DFT results

an O vacancy near the interface of amorphous Hf0.5Zr0.5O2 on amorphous SiO2, 1.9 Å into the amorphous Hf0.5Zr0.5O2 from interface 1, total charge +1, reaction: H in the O vacancy → the vacancy + H on a nearby anion by HISS + transition-state theory with a kT/h prefactor (remark: one path at one site in one model; the products have a lower arrangement; not checked against measurements) => log10 of the zero-point-corrected reverse rate per second (at 125 °C) 7.9, log10 of the zero-point-corrected reverse rate per second (at 400 °C) 10.2
interfacial Ge dangling bond (Si₂Ge back-bonds) at SiO$_{2}$ on unstrained Si$_{0.5}$Ge$_{0.5}$(001), 0.5 Å into the Si0.5Ge0.5 from interface 2, total charge +1, reaction: Ge-H → bare Ge + H in a nearby bond by HISS + transition-state theory with a kT/h prefactor (remark: one path at one site in one model; the products have a lower arrangement; the same calculation in HSE06 missed its lab check) => log10 of the zero-point-corrected reverse rate per second (at 125 °C) 5.3, log10 of the zero-point-corrected reverse rate per second (at 400 °C) 8.7
O vacancy near the interfaces of HfO$_{2}$ over SiO$_{2}$ on Si(110), 0.9 Å into the amorphous HfO2 from interface 2, the first interface of SiO2 with HfO2, total charge +1, reaction: H in the O vacancy → the vacancy + H on a nearby anion by HISS + transition-state theory with a kT/h prefactor (remark: one path at one site in one model; the products have a lower arrangement; not checked against measurements) => log10 of the zero-point-corrected reverse rate per second (at 125 °C) -4.6, log10 of the zero-point-corrected reverse rate per second (at 400 °C) 2.8
a Si dangling bond (backed by two O and one Si) near the interface of SiO2 on Si(111), 1.4 Å into the amorphous SiO2 from interface 1, total charge +1, reaction: Si-H + H in a bond of the channel → bare Si + H2 by HISS + transition-state theory with a kT/h prefactor (remark: one path at one site in one model; the same calculation in HSE06 missed its lab check) => log10 of the zero-point-corrected reverse rate per second (at 125 °C) -1.5, log10 of the zero-point-corrected reverse rate per second (at 400 °C) 4.6
V_O near the GeO$_{2}$/Ge(001) interface, 1.9 Å into the amorphous GeO2 from interface 1, total charge 0, reaction: Ge-Ge + H2O → Ge-OH + H-Ge by r2SCAN+rVV10 + transition-state theory with a kT/h prefactor (remark: one path at one site in one model; may include a change elsewhere in the stack; the products have a lower arrangement; not checked against measurements) => log10 of the zero-point-corrected reverse rate per second (at 125 °C) 0.0, log10 of the zero-point-corrected reverse rate per second (at 400 °C) 5.5
native N atom near the interface of Si$_{4}$O$_{5}$N$_{2}$ on Si(001), 0.6 Å into the Si from interface 1, total charge +1, reaction: H in a bond of the channel → H on the interface's N by HISS + transition-state theory with a kT/h prefactor (remark: one path at one site in one model; the products have a lower arrangement; not checked against measurements) => log10 of the zero-point-corrected reverse rate per second (at 125 °C) -1.9, log10 of the zero-point-corrected reverse rate per second (at 400 °C) 4.4
an O vacancy near the interface of HfO2 on Si(001), 2.7 Å into the amorphous HfO2 from interface 1, the upper (001) face of Si against HfO2, total charge +2, reaction: H in the O vacancy + H on a nearby anion → the vacancy + H2 by HSE06 + transition-state theory with a kT/h prefactor (remark: one path at one site in one model; the vacancy has moved by the end; not checked against measurements) => log10 of the zero-point-corrected reverse rate per second (at 125 °C) -7.5, log10 of the zero-point-corrected reverse rate per second (at 400 °C) 1.0